DFT results

crystal  system  method  remark  breaking Ni-C bond distance at the TS [Å]  absolute value of the transition-state imaginary frequency, frozen slab [1/cm]  transition-state net Bader charge of the adsorbate [e]  ZPVE correction to the forward barrier height [eV]
reaction NiCp(NO)* → Ni(NO)* + (Cp)* on Si-terminated NiSi2(111) precovered with 15.6 Ni per nm²  surface cell area 1.15 nm²  rev-vdW-DF2  the surface itself rearranges  2.92  71  -0.65  0.02